Q: What does optB86b-vdW give for a bilayer of GaSe-type GaInSe2 (Se-Ga-In-Se from the bottom) on SnSe2 sliding from AbC AbbA to AbC BccB stacking (sites lettered from the bottom, anions in capitals, strained to a common lattice) (remark: not checked against measurements)?
A: The lattice constant is 3.862 Å, the change in the electrostatic potential step (vacuum above minus below) is 12.8 mV and the switchable 2D polarization (half the magnitude of the change in the vertical dipole per area) is 0.057 pC/m.

Q: What does LDA on r2SCAN+rVV10 geometries give for a free-standing (10-10) film of 4 cation layers cut from hexagonal (P-3m1) La2O3 (indexed on a 3.9 × 3.9 × 6.1 Å cell, 2×1 cell, with 2 HF taken up on each face per 48 Å² cell) (remark: not checked against measurements; sensitive to the arrangement of H)?
A: The magnitude of the difference between its faces' vacuum levels is 0.01 eV.

Task: estimate the rev-vdW-DF2 result for solid Hg(C9H18NS2)2 (C9H18NS2 has SMILES CC(C)CN(CC(C)C)C(=S)[S-]) (molecular crystal, space group C2/c, 4 formula units per primitive cell) (remark: this method missed its lab check on differences between like compounds; this functional's sublimation energies depend on the pseudopotentials).
Answer: static sublimation energy (no vibrations) 178.9 kJ/mol, sublimation enthalpy at 298 K (estimated as the static energy minus 2RT) 174.0 kJ/mol, energy to separate the crystal into unrelaxed molecules 188.4 kJ/mol and energy change of a free molecule on relaxing from its shape in the crystal -9.4 kJ/mol

Task: estimate the HSE06 on r2SCAN geometries result for an O atom (bonded to 2 Ga and 1 Zn at 1.83 to 1.97 Å) in amorphous In-Ga-Zn oxide (In:Ga:Zn = 1:4:1) (defect-free, quenched sample 5) (remark: such values missed their lab check; a learned potential made the glass).
Answer: quadrupole coupling C_Q of ¹⁷O 4.94 MHz

Q: What does r2SCAN give for a Ga atom (bonded to 4 O at 1.84 to 1.90 Å) (the higher in coupling of 2 such) in Ga2O3 with an amorphous structure (defect-free, quenched sample 7) (remark: such values missed their lab check; a learned potential made the glass)?
A: The quadrupole coupling C_Q of ⁷¹Ga is 13.6 MHz and the field-gradient asymmetry η is 0.72.

Task: estimate the RPBE//r2SCAN+rVV10 result for the removal of one surface atom as AgO(g) on O/Ag(100) with 12.0 O atoms nm⁻² adsorbed on the originally clean surface (1.33 nm² cell) (remark: not checked against measurements; a rebuilt layer, which a real surface needn't reach; an upper bound).
Answer: removal energy (at the easiest site found, with any ligands taken from the surface) 2.73 eV

Task: estimate the r2SCAN result for P substituting for Ir at the coincidence interface of IrAl(110) with O-terminated α-quartz SiO2(0001) (substituting for Ir 1.6 Å from the interface plane, one solute atom per 1.27 nm², matched at 10:6 surface cells, rotated by 0°, SiO2 strained by 1.4% and -0.6%) (remark: not checked against measurements; an idealized interface, with no sites tried inside the SiO2; the partner has distorted; the host has moments that may be an artifact).
Answer: segregation energy from a substitutional site in bulk IrAl (negative if bound) -4.02 eV

Task: estimate the rev-vdW-DF2 result for the reaction Ta(CH3)3Cl2* → Ta(CH3)3Cl* + Cl* on Al-terminated Al3Ta(110) precovered with 17.2 Al per nm² (1.4 nm² cell) (remark: this method missed its lab check on clean surfaces' barriers).
Answer: activation barrier from the adsorbed reactant 0.32 eV and energy of the transition state relative to the gas-phase reactant -0.18 eV

Task: estimate the r2SCAN result for vacancy-assisted Os migration in RhSi (space group Pnma) (on Rh's site, paired with a vacancy of Rh, axes b < a < c, rich limits set by the pure elements or spontaneous vacancies, ignoring other compounds) (remark: this method missed its lab check; diffusion in real samples may be far faster).
Answer: activation energy of diffusion with equilibrium vacancies (Rh-rich) 6.05 eV and activation energy of diffusion with equilibrium vacancies (Si-rich) 4.36 eV

Task: estimate the r2SCAN result for F on O's site in amorphous In-Ga oxide (In:Ga = 1:5) (at an O site originally bonded to Ga at 1.87 Å, Ga at 1.89 Å, In at 2.13 Å) (remark: a learned potential made the glass; not checked against measurements; one site in one model).
Answer: Fermi level, counted upwards from the conduction band minimum, at which the ion takes two electrons and parts into a neutral O vacancy and a distant ion (charge +1) 0.61 eV

Q: What does r2SCAN give for the (C_i–Ge_C) defect complex in cubic diamond (C) (charge -2, Cs symmetry) (remark: the defect has a further local mode, which wasn't calculated)?
A: The mean distance from C to 2 C neighbours (for the defect's C) is 1.348 Å and the net spin moment is 0 μB.

Task: estimate the HSE06 result for the (V_O–Nb_Hf) defect complex in m-HfO2 (charge +2, spin 1/2, on the O site with 3 Hf at a mean 2.08 Å, about C1 symmetry, nucleus: O with 1 Nb at 2.02 Å and 3 Hf at 2.17 to 2.30 Å, 2.02 Å from the atom with the most spin).
Answer: principal ¹⁷O hyperfine value (smallest in size) -4.88 MHz, principal ¹⁷O hyperfine value (middle in size) -4.92 MHz, principal ¹⁷O hyperfine value (largest in size) -15.4 MHz and core-polarization part of the isotropic ¹⁷O hyperfine coupling 1.50 MHz

Q: What does r2SCAN+rVV10//rev-vdW-DF2 give for RuCp2 adsorbed on Ru(10-15) precovered with 11.8 H per nm² (1.69 nm² cell) (remark: the same calculation in rev-vdW-DF2 missed its lab check on clean surfaces; an adsorbate's ring lies on the surface, and has nearly left its metal; an adsorbed state may be short-lived; it binds differently on the clean surface)?
A: The change in adsorption energy from the clean surface (positive if weaker) is 1.20 eV.

Task: estimate the RPBE result for N diffusion along the coincidence interface of Rh(111) with Si-terminated 3C-SiC(111) (matched at 4:3 surface cells, rotated by 30°, SiC strained by 0.7% and 0.7%) (remark: the same calculation in r2SCAN missed its lab check; an idealized interface).
Answer: energy of the substitutional N above the most stable state of N there 1.06 eV and energy of the interstitial N above the most stable state of N there 0.00 eV

Task: estimate the r2SCAN ΔSCF on r2SCAN+rVV10 geometries result for a C atom (bonded to 3 F and C; one of 2 alike) of intact adsorbed hexafluoroacetylacetone (enol) on Pd(111) (clean surface) (coverage 0.95 per nm²) (remark: its lab check passed, but had no case like this).
Answer: core-level C 1s binding energy (from the Fermi level, calibrated to one measured line) 291.16 eV

Task: estimate the r2SCAN+rVV10 result for the reaction GeH4(g) → GeH3* + H* (dissociative adsorption) at two neighbouring top atoms (bare C and bare C) on 4H-SiC(000-1) with all other sites capped by H (0.98 nm² cell) (remark: not checked against measurements).
Answer: adsorption energy before reaction (negative if bound) -0.26 eV and reaction energy (from the separated reactants to the product) -4.09 eV